Simulation summary

| crystal | space group | system | method | remark | result | expt. |
|---|---|---|---|---|---|---|
| M-phase (P21/c) ZrO2 (111) film with 5 layers of metal ions and vacuum on both sides | - | 1 O adsorbed as peroxide per 49 Å² cell on each surface | LDA on r2SCAN+rVV10 geometries | not checked against measurements | E_surf (mean of both faces, relative to the crystal and free O2 at 0 K) 1.46 J/m^2; formation energy relative to monoclinic P21/c bulk and gas-phase O2 at 0 K 450.8 meV per cation; oxygen adsorption energy E_ads per adatom in the peroxo configuration, with respect to the clean film and O2 (exothermic if negative) -0.177 eV; magnitude of the vacuum-level offset between the two faces 0.00 eV | - |
| free-standing HfO2 slab (parent phase: polar orthorhombic Pca21, orientation: (001), cation layers: 8) | - | polar along c, each face carrying 2 H2O per 26 Å² cell, with 1 H⁺ fewer on the positive face and 1 more on the negative face | HSE06 on r2SCAN+rVV10 geometries | not checked against measurements | E_surf (mean of both faces, relative to the crystal and free H2O at 0 K) -0.10 J/m^2; formation energy relative to monoclinic P21/c bulk and gas-phase H2O at 0 K 52.8 meV per cation; bulk energy of the parent phase with respect to monoclinic P21/c bulk 72.4 meV per cation | - |
| freestanding GaN thin film with (110) surfaces and 5 cation layers derived from the Fm-3m rocksalt structure | - | clean slab | r2SCAN on r2SCAN+rVV10 geometries | not checked against measurements; unsure, as the film's gap is nearly or fully closed in r2SCAN+rVV10; it may have no barrier to the lower form; only metastable | E_surf (mean of both faces) 2.16 J/m^2; formation energy E_f with respect to bulk wurtzite (P63mc) 1608.7 meV per cation; magnitude of the vacuum-level offset between the two faces 0.01 eV | - |
| M-phase (P21/c) Hf0.5Zr0.5O2 (100) film with 6 layers of metal ions and vacuum on both sides | - | 2 NH3 adsorbed on each side of the slab per 27 Å² cell, alternating Hf and Zr cation planes | HSE06 on r2SCAN+rVV10 geometries | not checked against measurements | E_surf (mean of both faces, relative to the crystal and free NH3 at 0 K) 0.60 J/m^2; formation energy relative to monoclinic P21/c bulk and gas-phase NH3 at 0 K 170.1 meV per cation; adsorption energy per NH3 relative to the bare film (negative if favorable) -0.958 eV | - |
| NbSi2 | No. 181 | (10-10) facet, outer planes as cut: Si/Si2/Nb/Si2 at depths of 0.0/0.7/1.3/2.0 Å | RPBE//rev-vdW-DF2 | not checked against measurements | E_surf (at mid-range chemical potentials) 2.04 J/m^2 | - |
| freestanding MgO thin film with (100) surfaces and 8 cation layers derived from the Fm-3m rocksalt structure | - | 2×2 lateral supercell (A = 35 Å²), top and bottom surfaces each carrying 1 NH3 | PBEsol on r2SCAN+rVV10 geometries | not checked against measurements | E_surf (mean of both faces, relative to the crystal and free NH3 at 0 K) 0.78 J/m^2; energy relative to the bulk rock salt (Fm-3m) phase and free NH3 at 0 K 106.5 meV per cation; adsorption energy per NH3 relative to the bare film (negative if favorable) -0.485 eV | - |
| Ni2Si | No. 62 | (0 0 1) facet, outer planes as cut: Si/Ni/Ni/Si at depths of 0.0/0.4/1.2/1.6 Å, axes: 5.0 × 3.7 × 7.0 Å | optB88-vdW//rev-vdW-DF2 | not checked against measurements | E_surf (at mid-range chemical potentials) 1.98 J/m^2 | - |
| Al3Sc | - | (112) surface, L12 structure, unreconstructed, vicinal to (111), lowest-energy edge termination in PBEsol at midway chemical potentials, whose least coordinated atom is Sc with 7 neighbours, with 0.33 more Sc atoms per period than the crystal and its terraces would have | LDA on rescaled PBEsol geometries | not checked against measurements | E_surf (chemical potentials midway between the pure elements' limits) 1.64 J/m^2 | - |
| NiAl | No. 221 | (3 2 0) facet, unreconstructed, vicinal to (110), second most stable step-edge termination (PBEsol, mid-range chemical potentials), lowest-coordinated atom 8-fold Ni, deficit of 0.5 Al atoms per period relative to bulk plus terraces | RPBE on rescaled PBEsol geometries | not checked against measurements | E_surf (chemical potentials midway between the pure elements' limits) 1.79 J/m^2 | - |
| free-standing rutile (P42/mnm) TiO2(110) slab with 4 cation layers | - | lateral cell dimensions optimized, as-cut areas used, no adsorbates | r2SCAN+rVV10 | not checked against measurements | E_surf (mean of both faces) 0.82 J/m^2; magnitude of the vacuum-level offset between the two faces 0.00 eV | - |
| Al | No. 225 | (3 0 1) facet, stepped surface with (100) terraces, unreconstructed | RPBE on rescaled PBEsol geometries | not checked against measurements | E_surf 0.94 J/m^2 | Al (fcc, Fm-3m): mean surface energy 1.1 J/m² |
| PtSi | No. 62 | (1 1 0) facet, outer planes as cut: Pt2/Si/Si/Pt at depths of 0.0/0.6/1.0/1.5 Å, axes: 5.7 × 3.6 × 6.0 Å | r2SCAN+rVV10//rev-vdW-DF2 | not checked against measurements | E_surf (at mid-range chemical potentials) 1.92 J/m^2 | - |
| NiSi | Pnma | (100) surface, outer planes as cut: Si/Ni/Ni/Si at depths of 0.0/0.9/1.0/1.9 Å, axes: 5.2 × 3.4 × 5.6 Å | rev-vdW-DF2 | not checked against measurements | E_surf 2.34 J/m^2 | - |
| ScSi | No. 63 | (1 3 1) facet, outer planes as cut: Sc/Si/Si/Sc at depths of 0.0/0.3/0.4/0.7 Å, axes: 4.0 × 9.9 × 3.7 Å | r2SCAN+rVV10//rev-vdW-DF2 | not checked against measurements | E_surf 1.72 J/m^2 | - |
| a free-standing (01-12) film of 8 cation layers cut from α (corundum, R-3c) Ga2O3 | - | indexed on a 5.0 × 5.0 × 13.4 Å cell, with 1 H2O taken up on each face per 27 Å² cell | one-shot HSE06 on r2SCAN+rVV10 orbitals and geometries | the same calculation in r2SCAN+rVV10 missed its lab check | E_surf (mean of both faces, relative to the crystal and free H2O at 0 K) 0.63 J/m^2; adsorption energy per H2O relative to the bare film (negative if favorable) -1.265 eV | - |
| IrSi | Pnma | (101) surface, outer planes as cut: Si/Si/Si/Ir2 at depths of 0.0/1.0/1.5/1.7 Å, axes: 5.6 × 3.3 × 6.3 Å | optB88-vdW//rev-vdW-DF2 | not checked against measurements | E_surf (at mid-range chemical potentials) 2.32 J/m^2 | - |